1. Ge: HSE06 d(Ge–Ge) for the 4 nearest Ge neighbours 2.46 angstrom, Ge–Ge stretching force constant for the 4 nearest Ge neighbors 7.2 eV/Å²